{"formula": "Heusler Au2InMn", "xc": "PBE", "mass density [g/cc]": 12.81, "ΔE vs. competing phases [meV atom⁻¹]": 67, "cohesive energy [eV atom⁻¹]": 3.16, "DOS at the Fermi level [per eV per atom]": 0.45}